Calculated properties

formula & symmetry & case & functional & mean transverse strain ε_trans [%] \\
\hline
NaMgSb & P4/nmm & +2% uniaxial strain along [110] & DFT-PBEsol & -0.592 \\
hexagonal ZrTe & P6̄m2 & -2.4% uniaxial strain along [11-20] & DFT-r2SCAN & 0.664 \\
rhombohedral Ba₂SrCu₃As₃ & R32 & +1% uniaxial strain along [11-20] & DFT-r2SCAN & -0.215 \\
beta-Sn & I41/amd & +1.2% uniaxial strain along [001] & DFT-r2SCAN & -0.295 \\
rhombohedral Ga₂Al₂BAs₅ & R3m & -1.2% uniaxial strain along [0001] & DFT-HSE06 & 0.249 \\
omega-phase Ti & - & +0.5% uniaxial strain along [0001] & DFT-r2SCAN & -0.087 \\
rhombohedral Ag₃NO₃Se & R3c & +0.5% uniaxial strain along [1-100] & DFT-r2SCAN & -0.201 \\
Cu2CdSnTe4 & I-42m & +1% uniaxial strain along [110] & DFT-r2SCAN & -0.298 \\
trigonal Fe₂Si & P3̄m1 & +1.6% uniaxial strain along [0001] & DFT-PBEsol & -0.361 \\
tetragonal Cd₃Dy & I4/mmm & +1.2% uniaxial strain along [110] & DFT-PBEsol & -0.448 \\
TiMoS2Se2 & P3m1 & +1.5% uniaxial strain along [11-20] & r2SCAN+D3(BJ) & -0.350 \\
MgScTi4Ni6 & I4/mmm & -2.4% uniaxial strain along [110] & DFT-r2SCAN & 0.882 \\
tetragonal Zr₃GeO₈ & I4̄2m & -0.8% uniaxial strain along [001] & DFT-HSE06 & 0.160 \\
tetragonal Ta₅Mn₄Ir & P4/mmm & -1.2% uniaxial strain along [110] & DFT-r2SCAN & 0.445 \\
hexagonal Zr₂InN & P6₃/mmc & -0.5% uniaxial strain along [0001] & DFT-r2SCAN & 0.155 \\
trigonal Ga₃PAsSb & P3m1 & -2% uniaxial strain along [0001] & DFT-r2SCAN & 0.386 \\